Calculated properties

a free-standing (210) film of 12 cation layers cut from antipolar orthorhombic (Pbca) Hf0.5Zr0.5O2, indexed on a 10.0 × 5.2 × 5.1 Å cell, Hf and Zr in alternate planes, bare; one-shot HSE06 on r2SCAN+rVV10 orbitals and geometries (remark: not checked against measurements); surface energy γ (mean of both faces) 1.58 J/m2; ΔE vs. bulk monoclinic (P21/c) 356.2 meV per cation; parent bulk phase energy with the monoclinic (P21/c) bulk set to zero 55.1 meV per cation
freestanding ZrO$_2$ membrane with (-101) faces and 8 cation layers, derived from the monoclinic P21/c polymorph, zero adsorbate coverage; PBEsol on r2SCAN+rVV10 geometries (remark: not checked against measurements); surface energy γ (mean of both faces) 1.34 J/m2; ΔE vs. bulk monoclinic (P21/c) 370.3 meV per cation; vacuum-level difference ΔE$_{vac}$ between the two sides (absolute value) 0.00 eV
free-standing HfO$_2$ slab (parent phase: tetragonal P42/nmc, orientation: (110), cation layers: 6), Miller indices referred to a 3.6 × 3.6 × 5.2 Å cell, under +1.5% biaxial strain, clean surfaces, symmetry-constrained; PBEsol on r2SCAN+rVV10 geometries (remark: not checked against measurements; keeps its phase only while its symmetry is held); surface energy γ (mean of both faces, relative to the equally strained crystal) 2.02 J/m2; formation energy from unstrained monoclinic (P21/c) bulk 717.4 meV per cation; vacuum-level difference ΔE$_{vac}$ between the two sides (absolute value) 0.00 eV
Ni$_2$Al$_3$ (space group P-3m1, No. 164), (01-11) surface plane, outer planes as cut: Al/Al/Ni/Al at depths of 0.0/1.1/1.4/1.9 Å, axes: 4.0 × 4.0 × 4.9 Å; rev-vdW-DF2 (remark: not checked against measurements); surface energy γ (at mid-range chemical potentials) 2.00 J/m2; surface energy γ (Al-poor limit) 2.14 J/m2; surface energy γ (Al-rich limit) 1.86 J/m2
WSi2, (3 2 -1) surface, C11b structure, unreconstructed, vicinal to (110), second lowest-energy edge termination in PBEsol at midway chemical potentials, whose least coordinated atom is Si with 5 neighbours, with 1 more Si atom per period than the crystal and its terraces would have; DFT-PBEsol (remark: not checked against measurements); surface energy γ (chemical potentials midway between the pure elements' limits) 2.66 J/m2
unsupported monoclinic θ-Al$_2$O$_3$(100) film (C2/m, 6 cation layers), 11.8 × 2.9 × 5.6 Å cell setting, 2×1 lateral supercell, uptake of 3 HF per 33 Å² of each surface; r2SCAN on r2SCAN+rVV10 geometries (remark: not checked against measurements); surface energy γ (mean of both faces, relative to the crystal and free HF at 0 K) -0.74 J/m2; total energy referenced to the bulk alpha phase (corundum structure, R-3c) and isolated HF molecules (T = 0 K) -70.8 meV per cation; energy of the crystal that it was cut from relative to the bulk α (corundum, R-3c) phase 54.6 meV per cation; integral adsorption energy per HF, starting from the uncovered film (negative for exothermic uptake) -1.042 eV
unsupported ZnO(110) film (NaCl structure, Fm-3m, 3 cation layers), zero adsorbate coverage; r2SCAN on r2SCAN+rVV10 geometries (remark: not checked against measurements; unsure, as the film's gap is nearly or fully closed in r2SCAN+rVV10; it may have no barrier to the lower form; only metastable); surface energy γ (mean of both faces) 1.94 J/m2; E − E$_{bulk}$(wurtzite, P63mc) 1240.3 meV per cation; vacuum-level difference ΔE$_{vac}$ between the two sides (absolute value) 0.00 eV
isolated TiO$_2$(001) slab of 6 cation layers cleaved from bulk anatase (I41/amd), cell: 2×2, cell area: 57 Å², HF uptake: 3 per face per cell; one-shot HSE06 on r2SCAN+rVV10 orbitals and geometries (remark: not checked against measurements); surface energy γ (mean of both faces, relative to the crystal and free HF at 0 K) -0.28 J/m2; integral adsorption energy per HF, starting from the uncovered film (negative for exothermic uptake) -1.612 eV
unsupported slab model of β-Ga$_2$O$_3$(-201) built from 6 cation layers of the C2/m crystal, indexed with a = 12.2 Å, b = 3.0 Å, c = 5.8 Å, clean slab biaxially strained by -2%; LDA on r2SCAN+rVV10 geometries (remark: not checked against measurements); surface energy γ (mean of both faces, relative to the equally strained crystal) 1.21 J/m2; energy relative to the bulk β (C2/m) phase without strain 277.0 meV per cation; energy of the equally strained crystal that it was cut from relative to the bulk β (C2/m) phase without strain 5.3 meV per cation; vacuum-level difference ΔE$_{vac}$ between the two sides (absolute value) 0.00 eV
free-standing (111)-cut slab of CaF₂-type CeO$_2$ (Fm-3m) containing 5 cation planes, each surface carrying 5 added H$_2$O per 51 Å²; LDA on r2SCAN+rVV10 geometries (remark: the same calculation in r2SCAN+rVV10 missed its lab check); surface energy γ (mean of both faces, relative to the crystal and free H2O at 0 K) -0.72 J/m2; integral adsorption energy per H$_2$O, starting from the uncovered film (negative for exothermic uptake) -1.108 eV
NiAl (space group Pm-3m, No. 221), (2 1 0) surface plane, unreconstructed, vicinal to (110), second most stable step-edge termination (PBEsol, mid-range chemical potentials), lowest-coordinated atom 8-fold Ni, deficit of 0.5 Al atoms per period relative to bulk plus terraces; DFT-PBEsol (remark: not checked against measurements); surface energy γ (chemical potentials midway between the pure elements' limits) 2.53 J/m2
Mo5Si3 (space group I4/mcm), (110) surface, outer planes as cut: Mo2Si2/Mo2/Si/Mo2 at depths of 0.0/1.4/2.3/2.4 Å, axes: 9.7 × 9.7 × 4.9 Å; rev-vdW-DF2 (remark: not checked against measurements); surface energy γ (at mid-range chemical potentials) 2.65 J/m2; surface energy γ (Si-poor limit) 2.67 J/m2; surface energy γ (Si-rich limit) 2.64 J/m2
Cu (space group Fm-3m, No. 225), (1 1 0) surface plane, without surface reconstruction; r2SCAN+rVV10 on rescaled PBEsol geometries (remark: not checked against measurements); surface energy γ 2.09 J/m2 [measured: Cu (Fm-3m): mean surface energy 1.67 J/m²]
RuSi (space group Pm-3m), (111) surface, outer planes as cut: Si/Ru/Si/Ru at depths of 0.0/0.8/1.7/2.5 Å; rev-vdW-DF2 (remark: not checked against measurements); surface energy γ (at mid-range chemical potentials) 2.09 J/m2; surface energy γ (Si-poor limit) 2.25 J/m2; surface energy γ (Si-rich limit) 1.94 J/m2
Mo$_3$Si (space group Pm-3n, No. 223), (1 1 0) surface plane, outer planes as cut: Mo2/Si2/Mo2/Mo2 at depths of 0.0/0.9/1.7/2.6 Å; optB88-vdW//rev-vdW-DF2 (remark: not checked against measurements); surface energy γ (at mid-range chemical potentials) 2.77 J/m2
Ni2Si (space group Pnma), (101) surface, outer planes as cut: Ni/Ni/Si/Ni at depths of 0.0/0.1/0.3/0.6 Å, axes: 5.0 × 3.7 × 7.0 Å; RPBE//rev-vdW-DF2 (remark: not checked against measurements); surface energy γ (at mid-range chemical potentials) 2.21 J/m2
unsupported orthorhombic GeO$_2$(100) film (α-PbO$_2$ type, Pbcn, 4 cation layers), orientation given in the axes of a 4.3 × 5.3 × 4.8 Å cell, both faces clean; r2SCAN+rVV10 (remark: not checked against measurements); surface energy γ (mean of both faces) 2.10 J/m2; energy relative to bulk rutile (P42/mnm) 931.2 meV per cation; E$_{bulk}$(parent crystal) − E$_{bulk}$(rutile, P42/mnm) 99.7 meV per cation; vacuum-level difference ΔE$_{vac}$ between the two sides (absolute value) 0.00 eV
IrSi (space group Pnma, No. 62), (1 0 2) surface plane, outer planes as cut: Ir/Si/Si/Ir at depths of 0.0/0.1/0.4/0.5 Å, axes: 5.6 × 3.3 × 6.3 Å; RPBE//rev-vdW-DF2 (remark: not checked against measurements); surface energy γ 2.17 J/m2